Computed values

InAlPBi [P3m1] by DFT-PBEsol → density of states within about 0.4 eV of the Fermi level 0.267 states/eV per atom
211 MAX phase Ti$_{2}$AlC by DFT (LDA) → density of states within about 0.4 eV of the Fermi level 0.414 states/eV per atom
HfZr$_{3}$C$_{2}$N$_{2}$ [Pmm2], 2/2 superlattice by DFT-PBEsol → density of states within about 0.4 eV of the Fermi level 0.204 states/eV per atom
Ti$_{2}$TaNbRu$_{4}$ [P4/mmm] by DFT-PBEsol (remark: doubtful) → density of states within about 0.4 eV of the Fermi level 0.804 states/eV per atom